DFT results

Task: estimate the r²SCAN result for Mg3SnTe4 in P4/mmm.
Answer: mass per unit volume 5.202 g/cm3, average nearest-neighbour interatomic distance 2.966 Å, lattice parameter a 4.308 Å, unit cell dimension c 12.08 Å and average nearest-neighbor distance at the 6-coordinate Te site 3.037 Å

Task: estimate the LDA+U result for FeLa<sub>3</sub>O in #221.
Answer: net magnetization 0.69 Bohr magnetons per atom